{"compound": "Rh (100) [Fm-3m]/AgTcO4 (001) [I4_1/a]", "method": "r2SCAN+rVV10 with HSE06 band edges", "remark": "this method failed a lab check: a barrier's change between two metals on one substrate", "electron barrier [eV]": 0.222, "hole barrier [eV]": 2.29}
{"compound": "Ti (0001) [P6_3/mmc]/MgO (100) [Fm-3m], lattice match 2", "method": "r2SCAN+rVV10 with HSE06 band edges", "remark": "this method failed a lab check: a barrier's change between two metals on one substrate", "electron barrier [eV]": 1.88, "hole barrier [eV]": 4.81}
{"compound": "I4/mmm ZrAl3(001) on Fm-3m AgBr(100)", "method": "r2SCAN+rVV10 with HSE06 band edges", "remark": "this method failed a lab check: a barrier's change between two metals on one substrate", "electron barrier [eV]": -0.175, "hole barrier [eV]": 2.12}
{"compound": "NbGe2 (10-10) [P6_222]/AgScSe2 (10-10) [P-3m1]", "method": "r2SCAN+rVV10 with HSE06 band edges", "remark": "this method failed a lab check: a barrier's change between two metals on one substrate", "electron barrier [eV]": 0.545, "hole barrier [eV]": 0.806}
{"compound": "Pm-3m Ba3SnO(110) on P63/mmc MoS2(0001)", "method": "r2SCAN+rVV10 with HSE06 band edges", "remark": "this method failed a lab check: a barrier's change between two metals on one substrate", "electron barrier [eV]": 0.348, "hole barrier [eV]": 1.10}
{"compound": "4H-SiC covered by a-Ta2O5", "method": "r2SCAN with hybrid band edges", "remark": "a learned potential made the glass; this method failed a lab check: barrier for electrons", "electron barrier [eV]": 0.463}
{"compound": "P63/mmc Ti2AlN(0001) on C2/c GdNbO4(110)", "method": "r2SCAN+rVV10 with HSE06 band edges", "remark": "this method failed a lab check: a barrier's change between two metals on one substrate; 4f levels left out", "electron barrier [eV]": 0.370, "hole barrier [eV]": 4.82}
{"compound": "InAlP2 (001) with a Na overlayer", "method": "r2SCAN with HSE06 band edges", "remark": "this method failed a lab check: a barrier's change between two contacts on one III–V crystal; this method failed a lab check: a barrier's change between two nitrides or other such compounds on Si or Ge", "electron barrier [eV]": 0.941, "hole barrier [eV]": 1.29}